As2SiO5 [No. 36] by MACE-MPA-0 (machine-learned potential) (remark: doubtful: it relaxed to a cell whose proportions differ from the given one's by over 8%) → energy of formation -1.9 eV per atom
HfZr3Zn2 [No. 99] by AM05 → energy of formation -0.2 eV per atom
AlPt [No. 51] by HSE06 → energy of formation -1.1 eV per atom [observed: AlPt (P213): formation enthalpy = -47.95 kcal/mol (298 K)]
HfNbTi2C4 [No. 25] by r2SCAN → energy of formation -1.0 eV per atom
Hf2BSe [No. 160] by MACE-MPA-0 (machine-learned potential) → energy of formation -1.0 eV per atom
TiPtAu [P4/nmm] by HSE06 → energy of formation -0.8 eV per atom
TaSi5C6 [No. 156] by PET-OMAD-S (machine-learned potential) → energy of formation -0.1 eV per atom
Al5As2Sb3 [R3m] by PBEsol → energy of formation -0.2 eV per atom
Na3AlAs2 [No. 72] by vdW-DF-C09 → energy of formation -0.5 eV per atom
LuBiO2I2 [P4mm] by r²SCAN+rVV10 → energy of formation -2.2 eV per atom
Sr2Au [No. 225] by r2SCAN → energy of formation -0.5 eV per atom
lead dioxide (PbO2) [No. 58] by SevenNet-l3i5 (machine-learned potential) → energy of formation -0.8 eV per atom [observed: PbO2 (tetragonal, P42/mnm): formation enthalpy = -277.4 kJ/mol (298 K)]